| formula | space group | case | theory | remark | result |
|---|---|---|---|---|---|
| Ba2La3Ti3NbO15 | No. 158 | - | r2SCAN | - | shear modulus G 64 GPa; Young's modulus of elasticity 167 GPa |
| LaPd2Sb2 | No. 129 | - | r2SCAN | - | density 8.60 g/cm^3; decomposition energy (negative if stable) -16 meV atom⁻¹; E_coh 4.40 eV per atom; D(EF) 0.35 per eV per atom |
| Ca2MgO3 | No. 164 | interstitial oxygen | r2SCAN, against HSE06's band edges | - | depth of the donor charge transition level from the CBM 4.89 eV; acceptor CTL w.r.t. VBM 3.48 eV; distance of the deepest charge transition level from the closer band edge 2.25 eV |
| SrNiZn | No. 12 | - | r2SCAN | - | density 5.45 g/cm^3; decomposition energy (negative if stable) 51 meV atom⁻¹; E_coh 2.78 eV per atom; D(EF) 0.61 per eV per atom |
| Pr2NiRu | No. 11 | - | r2SCAN | - | density 7.95 g/cm^3; decomposition energy (negative if stable) 16 meV atom⁻¹; D(EF) 0.45 per eV per atom |
| RaIn2P2 | P63/mmc | (10-11) surface | r2SCAN | - | γ_surf 0.7 J/m² |
| Sr7ZnAl16Si16O64 | P1 | - | r2SCAN | - | density 3.03 g/cm^3; decomposition energy (negative if stable) 27 meV atom⁻¹; E_coh 6.36 eV per atom |
| AgSbTe | No. 62 | neutral missing tellurium atom | r2SCAN+rVV10 | - | net moment change per monovacancy (ΔM_vac) 0.00 μ_B |
| Nb3AlC2 | No. 194 | element: Al | r2SCAN, harmonic | - | RMS displacement of Al along one axis at 298 K (r2SCAN) 0.082 Å |
| V2RuGe | No. 216 | - | r2SCAN | - | density 8.43 g/cm^3; decomposition energy (negative if stable) 80 meV atom⁻¹; E_coh 5.26 eV per atom; D(EF) 0.60 per eV per atom |
| Sc5Rh2In4 | No. 55 | - | r2SCAN | - | cell volume per atom 20 Å³ per atom |
| BaNi2Al5 | Immm | (013) surface, no spin | r2SCAN | - | work function 3.8 eV |
| Ti8C2N3 | C2/m | dilute Re solute | r2SCAN | - | Re solution energy E_sol 1.58 eV; enthalpy of solution of Re at saturation 2.19 eV; misfit volume of Re -3.1 Å^3 |
| NaCuO2 | No. 12 | - | r2SCAN | - | formation enthalpy -1.2 eV per atom |
| CsNd2Ag3Te5 | No. 63 | (150) facet | r2SCAN+rVV10 | perhaps lowered by a distortion | γ_surf 0.4 J/m² |
| MgCoAl2 | No. 63 | - | r2SCAN | - | magnetization M 0.0 μB/atom |
| ZnAl2O4 spinel | No. 227 | - | HSE06 with spin-orbit coupling where it matters, at 300 K | - | density of states effective mass for electrons mde with the HSE06 hybrid functional 0.37 m₀ |
| CuCrF6 | No. 148 | - | r2SCAN+U | - | density 4.31 g/cm^3; decomposition energy (negative if stable) -18 meV atom⁻¹ |
| Cs3Sb2Br9 | No. 164 | - | r2SCAN+rVV10 | - | magnetization M 0.0 μB/atom |
| ordered CuGaTe1.5Se0.5 | No. 5 | - | the study of doping limits (r2SCAN, against HSE06's band edges) | - | n-type doping limit below the conduction band minimum 0.55 eV; Fermi-level limit for hole doping, measured upward from the top of the valence band -0.31 eV; higher of the two doping limits, each measured into the gap from its band edge 0.55 eV |
| CaY2S4 | No. 62 | - | HSE06 | - | formation enthalpy -2.3 eV per atom |
| TaFe4Ir | No. 156 | - | r2SCAN | - | magnetization M 1.7 μB/atom |
| ordered W0.4Mo0.6 | No. 139 | (001) facet | learned potential, on a structure that it relaxed and DFT didn't | - | CO adsorption energy from a machine learning potential (structure relaxed with that potential, not DFT) -2.41 eV |
| GeSi2O6 | C2/c | - | PBEsol | - | bulk modulus B 12 GPa |
| TmPd6Si4 | No. 187 | (0001) facet, slab: large | the study of adsorption in BEEF-vdW (on RPBE's structures) | - | BEEF-vdW ensemble uncertainty in the O adsorption energy 0.31 eV |
| Pd3PtBi4 | No. 8 | - | r2SCAN | - | formation enthalpy -0.2 eV per atom |
| La2InO2 | No. 63 | without spin polarization | r2SCAN | - | cell volume per atom 25 Å³ per atom |
| NdSb | Fm-3m | - | r2SCAN+rVV10 | - | density 6.84 g/cm^3; decomposition energy (negative if stable) -262 meV atom⁻¹; D(EF) 0.11 per eV per atom |
| MgMnF5 | No. 2 | - | r2SCAN+rVV10 | - | formation enthalpy -3.3 eV per atom |
| Li2Ca6Tl | No. 69 | (010) facet | RPBE | - | RPBE-calculated nitrogen adsorption energy ΔE_N* -1.44 eV |
| K2NbF6 | P-3m1 | - | HSE06 | - | computed bandgap 2.4 eV |
| monoclinic ZrO2 | - | titanium atom occupying a zirconium lattice site | the study of a defect (r2SCAN, along one configuration coordinate) | - | defect emission linewidth (FWHM) at T = 300 K 0.63 eV; Huang-Rhys factor of the defect 11.7 |